Calculated properties

| Crystal | Symmetry | Functional | Remark | Enthalpy of mixing ΔH_mix from the Cm end members BiSbSeTe2 and BiSbSTe2 [meV per atom] |
|---|---|---|---|---|
| Bi2Sb2SeSTe4 | Cm, no. 8 | HSE06 | doubtful: it includes the strain energy of another functional's geometry | 3.932 |